Formula; System; Theory; Remark; 0 K thermochemical threshold energy [eV]
electron ionization of gaseous NiH with loss of a neutral hydrogen atom to leave Ni⁺ + 2e⁻; -; B2GP-PLYP-D3(BJ)//ωB97X-D3(BJ); "not checked against measurements; the double hybrid and the other functionals disagree; spin-contaminated"; 9.59
the gas-phase dissociative ionization e⁻ + AlCl(NiPr2) → AlCl⁺ + NiPr2 + 2 e⁻; -; PBE0-D3(BJ)//ωB97X-D3(BJ); not checked against measurements; 11.00
gas-phase dissociative ionization e⁻ + SiCl(NMe2)2 → Si(NMe2)2 + Cl⁺ + 2 e⁻; -; r2SCAN-D4//ωB97X-D3(BJ); not checked against measurements; 16.20
gas-phase dissociative electron attachment e⁻ + SnPhCl3 → SnCl3⁻ + Ph; -; ωB97M-V//ωB97X-D3(BJ); not checked against measurements; -0.80
gas-phase dissociative ionization e⁻ + SiH2(SMe2) → SiH2 + Me2S⁺ + 2 e⁻; -; CCSD(T)//ωB97X-D3(BJ); not checked against measurements; 9.73
the gas-phase ion-pair formation e⁻ + TiF4(AsH3) → TiF4⁻ + AsH3⁺ + e⁻; -; B2GP-PLYP-D3(BJ)//ωB97X-D3(BJ); not checked against measurements; 8.22
e + Rh(CO)4 → CO + Rh(CO)3+ + 2e (dissociative ionization, gas phase); -; PBE0-D3(BJ)//ωB97X-D3(BJ); not checked against measurements; 8.56
the gas-phase dissociative electron attachment e⁻ + CH2FCH=CH2 → C2H3⁻ + CH2F; parent molecule: 3-fluoropropene; CCSD(T)//ωB97X-D3(BJ); not checked against measurements; 3.65
the gas-phase dissociative electron attachment e⁻ + ZnCl(OiPr) → ZnCl⁻ + OiPr; -; ωB97M-V//ωB97X-D3(BJ); not checked against measurements; 1.42
gas-phase ion-pair formation e⁻ + PhCN → Ph⁺ + CN⁻ + e⁻; parent molecule: benzonitrile; CCSD(T)//ωB97X-D3(BJ); not checked against measurements; 10.11
the gas-phase ion-pair formation e⁻ + S2F10 → SF5⁺ + SF5⁻ + e⁻; parent molecule: disulfur decafluoride; B2GP-PLYP-D3(BJ)//ωB97X-D3(BJ); not checked against measurements; 7.16
the gas-phase dissociative ionization e⁻ + CHBrI2 → CBrI2 + H⁺ + 2 e⁻; -; CCSD(T)//ωB97X-D3(BJ); -; 17.49
electron-impact ion-pair formation from gas-phase BiF5 giving BiF4⁺ and F⁻; -; CCSD(T)//ωB97X-D3(BJ); not checked against measurements; 10.44
gas-phase dissociative ionization e⁻ + ZrCpMe → ZrCp + CH3⁺ + 2 e⁻; -; B2GP-PLYP-D3(BJ)//ωB97X-D3(BJ); "not checked against measurements; a ground state's spin is unsure"; 12.93
the gas-phase dissociative electron attachment e⁻ + SiHEt3 → SiHEt2⁻ + C2H5; -; r2SCAN-D4//ωB97X-D3(BJ); not checked against measurements; 2.46
gas-phase dissociative electron attachment e⁻ + BMe(OH2) → B(OH2)⁻ (as loosely held pieces) + CH3; -; B2GP-PLYP-D3(BJ)//ωB97X-D3(BJ); not checked against measurements; -1.91